ordered Hf0.5Zr0.5O2 in Pc, La-Ta pair (La_Hf–Ta_Hf), atomically ordered alloy, global-minimum geometry for each charge state q
functional: HSE06 hybrid DFT
remark: the spin is unsure; the supercell may bias an open shell's anisotropy; its two charges lie on unlike sites or axes; not checked against measurements
transition level above the valence band top at a hydrostatic volume change of -1.5% (-1/-2): 5.190 eV
transition level above the valence band top at a hydrostatic volume change of +1.5% (-1/-2): 5.158 eV
transition level above the valence band top at -2% biaxial strain in the (001) plane (-1/-2): 5.036 eV
transition level above the valence band top at +2% biaxial strain in the (001) plane (-1/-2): 5.200 eV
transition level above the valence band top at -1% strain under uniaxial stress along [100] (-1/-2): 5.170 eV
transition level above the valence band top at +1% strain under uniaxial stress along [100] (-1/-2): 5.179 eV

4H-silicon carbide, Mg-Mg pair (Mg_Si–Mg_Si), lowest formation energy configuration for each q
functional: HSE06 hybrid DFT
remark: the spin is unsure; not checked against measurements
transition level above the valence band top at a hydrostatic volume change of -1.5% (+1/0): 0.350 eV
transition level above the valence band top at a hydrostatic volume change of +1.5% (+1/0): 0.351 eV
transition level above the valence band top at -2% biaxial strain in the (001) plane (+1/0): 0.377 eV
transition level above the valence band top at +2% biaxial strain in the (001) plane (+1/0): 0.207 eV
transition level above the valence band top at -1% strain under uniaxial stress along [100] in the most favourable orientation (+1/0): 0.289 eV
transition level above the valence band top at +1% strain under uniaxial stress along [100] in the most favourable orientation (+1/0): 0.279 eV